Calculated properties

According to PET-MAD-S 1.6 (machine-learned potential), pyrite-type As₂Pt has a lowest optical phonon frequency at Γ (imaginary shown as negative) of 96.76 cm⁻¹.

At the MACE-MPA-0 (machine-learned potential) level, SnSi3O8 (P3m1) shows a lowest optical phonon frequency at Γ (imaginary shown as negative) of -208.6 cm⁻¹.

According to CHGNet 0.3.0 (machine-learned potential), tetragonal CuNaSe (P4/nmm) (ε_[110] = -1%, uniaxial) has a lowest optical phonon frequency at Γ (imaginary shown as negative) of 35.23 cm⁻¹.

At the PET-OMAD-S (machine-learned potential) level, cubic TiS2 (Fd-3m) (at 8 GPa) shows a lowest optical phonon frequency at Γ (imaginary shown as negative) of 117.2 cm⁻¹.

According to non-SCC DFTB (tight binding), w-BN (+2.4% biaxial strain parallel to (0001), zero out-of-plane strain) has a lowest optical phonon frequency at Γ (imaginary shown as negative) of 454.9 cm⁻¹.

According to PBE+D3, LiGaO2 (P4/mmm) (+1.6% uniaxial strain along [001]) (remark: doubtful) has a lowest optical phonon frequency at Γ (imaginary shown as negative) of 163.4 cm⁻¹.

At the PBE+D3(BJ) level, trigonal Ga₄S₂SeTe (P3m1) (ε_biax = -2.4% in the (0001) plane) shows a lowest optical phonon frequency at Γ (imaginary shown as negative) of 21.70 cm⁻¹.

According to DFT-LDA, trigonal S₄SnTi (P3̄m1) has a lowest optical phonon frequency at Γ (imaginary shown as negative) of 33.99 cm⁻¹.

At the RPBE level, ScAlN2 (P4/mmm) (-1% uniaxial strain along [100]) shows a lowest optical phonon frequency at Γ (imaginary shown as negative) of 73.92 cm⁻¹.

According to EAM (force field), WTaAl10 (P312) has a lowest optical phonon frequency at Γ (imaginary shown as negative) of 36.00 cm⁻¹.

At the DFT (PBEsol) level, trigonal ordered Mg₀.₅Zn₀.₅O (P3m1) (at 4 gigapascals) shows a lowest optical phonon frequency at Γ (imaginary shown as negative) of 130.2 cm⁻¹ and a mean electronic dielectric constant ε_∞ of 3.761.

At the MACE-MPA-0 (machine-learned potential) level, tetragonal IrO₂ (P4₂/mnm) (ε_biax = -1.5% in the (001) plane) shows a lowest optical phonon frequency at Γ (imaginary shown as negative) of 128.1 cm⁻¹.

At the MACE-MPA-0 (machine-learned potential) level, Be3ZnO4 (Amm2) (+0.75% uniaxial strain along [010]) shows a lowest optical phonon frequency at Γ (imaginary shown as negative) of 108.5 cm⁻¹.

At the PET-OMAD-S (machine-learned potential) level, trigonal C₃GeSi₃Sn (P3m1) shows a lowest optical phonon frequency at Γ (imaginary shown as negative) of 63.82 cm⁻¹.

At the DFT (PBE) level, rhombohedral ordered Ge₀.₂₅Si₀.₇₅ (R3m) shows a lowest optical phonon frequency at Γ (imaginary shown as negative) of 95.60 cm⁻¹.

According to PET-MAD-S 1.6 (machine-learned potential), a 2D sheet of PbTe₂Zn has a lowest optical phonon frequency at Γ (imaginary shown as negative) of 22.19 cm⁻¹.

According to MACE-MPA-0 (machine-learned potential), tetragonal AlAuIn₂Sb₄ (P4̄m2) has a lowest optical phonon frequency at Γ (imaginary shown as negative) of 33.63 cm⁻¹.

At the DFT-LDA level, a 2D sheet of InTe shows a lowest optical phonon frequency at Γ (imaginary shown as negative) of 31.51 cm⁻¹.

According to GFN1-xTB (tight binding), trigonal ordered In₀.₅Ga₀.₅N (P3m1) (+1.5% biaxial strain parallel to (0001), zero out-of-plane strain) has a lowest optical phonon frequency at Γ (imaginary shown as negative) of 79.67 cm⁻¹.

At the PBEsol+D3(BJ) level, BaPbO2 (P4/mmm) shows a lowest optical phonon frequency at Γ (imaginary shown as negative) of -258.6 cm⁻¹.

According to PET-OMAD-S (machine-learned potential), LiCu2 (P-3m1) (on the lattice of LiAg2) has a lowest optical phonon frequency at Γ (imaginary shown as negative) of -134.2 cm⁻¹.

At the DFT (PBEsol) level, RuSi2 (Fm-3m) (on the lattice of CoSi2) shows a lowest optical phonon frequency at Γ (imaginary shown as negative) of 389.0 cm⁻¹.

According to DFT (PBE), monoclinic CaO₆V₂ (C2/m) (at 6 gigapascals) has a lowest optical phonon frequency at Γ (imaginary shown as negative) of 149.8 cm⁻¹, a mean electronic dielectric constant ε_∞ of 5.367 and an orientationally averaged refractive index in the long-wavelength limit of 2.317.

According to SevenNet-0 (machine-learned potential), orthorhombic HfMo₂N₃ (Immm) has a lowest optical phonon frequency at Γ (imaginary shown as negative) of -146.1 cm⁻¹.

At the DFT (PBE) level, KMgBi (P4/nmm) (+1.5% shear strain between [100] and [001]) shows a lowest optical phonon frequency at Γ (imaginary shown as negative) of 52.56 cm⁻¹.

At the MACE-MPA-0+D3(BJ) (machine-learned potential) level, tetragonal ordered CdSe₀.₅Te₀.₅ (P4̄m2) shows a lowest optical phonon frequency at Γ (imaginary shown as negative) of 29.42 cm⁻¹.

At the GFN1-xTB (tight binding) level, trigonal AsBi₇Se₄ (P3m1) shows a lowest optical phonon frequency at Γ (imaginary shown as negative) of 20.59 cm⁻¹.

At the Tersoff (force field) level, zinc-blende Si₀.₅Ge₀.₅ (F4̄3m) (ε_[111] = -1%, uniaxial) shows a lowest optical phonon frequency at Γ (imaginary shown as negative) of 448.1 cm⁻¹.

According to DFT (PBEsol), tetragonal I₂NaTl (P4/mmm) has a lowest optical phonon frequency at Γ (imaginary shown as negative) of 22.99 cm⁻¹.

At the r2SCAN meta-GGA level, KNaHI (P4mm) shows a lowest optical phonon frequency at Γ (imaginary shown as negative) of 43.63 cm⁻¹.

According to DFT-LDA, B11 AgTi has a lowest optical phonon frequency at Γ (imaginary shown as negative) of 103.4 cm⁻¹.

According to PET-OMat-S (machine-learned potential), cubic CoS₆Sr₂W (Fm3̄m) has a lowest optical phonon frequency at Γ (imaginary shown as negative) of -136.1 cm⁻¹.